Ti$_{0.86}$La$_{0.14}$O$_{1.93}$ glass was studied in r2SCAN+rVV10 (remark: a learned potential made the glass), where its average Born effective charge of La equals 4.56 e, its average Born effective charge of O equals -2.64 e and its average Born effective charge of Ti equals 5.20 e. Within r2SCAN+rVV10, Zn$_{0.64}$Ga$_{0.36}$O$_{1.18}$ glass (remark: a learned potential made the glass) is found to have an average Born effective charge of Ga of 2.89 e, an average Born effective charge of O of -2.02 e and an average Born effective charge of Zn of 2.10 e. amorphous Zn69W19Ge12 oxide was studied in r2SCAN+rVV10 (remark: a learned potential made the glass), where its average Born effective charge of Ge equals 3.35 e, its average Born effective charge of O equals -1.94 e, its average Born effective charge of W equals 5.01 e and its average Born effective charge of Zn equals 2.24 e. SiLaAlO$_{x}$N$_{y}$ glass (Si:La:Al = 67:28:5, O:N = 81:19) was studied in r2SCAN+rVV10 (remark: a learned potential made the glass), where its average Born effective charge of Al equals 2.76 e, its average Born effective charge of La equals 3.95 e, its average Born effective charge of N equals -2.30 e, its average Born effective charge of O equals -1.95 e and its average Born effective charge of Si equals 3.19 e. Si$_{0.66}$B$_{0.19}$Ge$_{0.15}$O$_{1.905}$ glass was studied in r2SCAN+rVV10 (remark: a learned potential made the glass; the cells have voids), where its average Born effective charge of B equals 2.11 e, its average Born effective charge of Ge equals 3.19 e, its average Born effective charge of O equals -1.59 e and its average Born effective charge of Si equals 3.24 e. Within r2SCAN+rVV10, Si$_{0.73}$Ba$_{0.17}$Ge$_{0.1}$O$_{1.83}$ glass (remark: a learned potential made the glass) is found to have an average Born effective charge of Ba of 2.58 e, an average Born effective charge of Ge of 3.04 e, an average Born effective charge of O of -1.68 e and an average Born effective charge of Si of 3.20 e. Within r2SCAN+rVV10, amorphous In72Si22Ge6 oxide (remark: a learned potential made the glass) is found to have an average Born effective charge of Ge of 3.33 e, an average Born effective charge of In of 3.25 e, an average Born effective charge of O of -1.98 e and an average Born effective charge of Si of 3.23 e. Within r2SCAN+rVV10, Ti$_{0.38}$Zr$_{0.34}$Ta$_{0.28}$O$_{2.14}$ glass (remark: a learned potential made the glass) is found to have an average Born effective charge of O of -2.55 e, an average Born effective charge of Ta of 6.09 e, an average Born effective charge of Ti of 5.02 e and an average Born effective charge of Zr of 5.39 e. Within r2SCAN+rVV10, In$_{0.77}$Sn$_{0.17}$Ga$_{0.06}$O$_{1.59}$ glass (remark: a learned potential made the glass) is found to have an average Born effective charge of Ga of 3.02 e, an average Born effective charge of In of 3.28 e, an average Born effective charge of O of -2.13 e and an average Born effective charge of Sn of 3.97 e. Si$_{0.52}$Al$_{0.2}$Na$_{0.16}$B$_{0.12}$O$_{1.6}$ glass was studied in r2SCAN+rVV10 (remark: a learned potential made the glass), where its average Born effective charge of Al equals 2.59 e, its average Born effective charge of B equals 2.11 e, its average Born effective charge of Na equals 1.10 e, its average Born effective charge of O equals -1.60 e and its average Born effective charge of Si equals 3.10 e. In$_{0.49}$W$_{0.19}$Sn$_{0.18}$Zn$_{0.14}$O$_{1.805}$ glass was studied in r2SCAN+rVV10 (remark: a learned potential made the glass), where its average Born effective charge of In equals 3.42 e, its average Born effective charge of O equals -2.11 e, its average Born effective charge of Sn equals 4.22 e, its average Born effective charge of W equals 5.58 e and its average Born effective charge of Zn equals 2.26 e. amorphous As20Sb20Se60 was studied in r2SCAN+rVV10 (remark: a learned potential made the glass), where its average Born effective charge of As equals 1.87 e, its average Born effective charge of Sb equals 3.12 e and its average Born effective charge of Se equals -1.69 e. Within r2SCAN+rVV10, As$_{31}$Ge$_{38}$Se$_{31}$ glass (remark: a learned potential made the glass) is found to have an average Born effective charge of As of -0.32 e, an average Born effective charge of Ge of 1.82 e and an average Born effective charge of Se of -1.95 e. Within r2SCAN+rVV10, Al$_{0.4}$Mg$_{0.31}$Si$_{0.29}$O$_{1.49}$ glass (remark: a learned potential made the glass) is found to have an average Born effective charge of Al of 2.71 e, an average Born effective charge of Mg of 2.05 e, an average Born effective charge of O of -1.75 e and an average Born effective charge of Si of 3.05 e. Within r2SCAN+rVV10, Ta$_{0.55}$Si$_{0.45}$O$_{2.275}$ glass (remark: a learned potential made the glass) is found to have an average Born effective charge of O of -2.08 e, an average Born effective charge of Si of 3.76 e and an average Born effective charge of Ta of 5.55 e. amorphous Sb21Ge16Se40S23 was studied in r2SCAN+rVV10 (remark: a learned potential made the glass), where its average Born effective charge of Ge equals 2.63 e, its average Born effective charge of S equals -1.79 e, its average Born effective charge of Sb equals 2.85 e and its average Born effective charge of Se equals -1.51 e.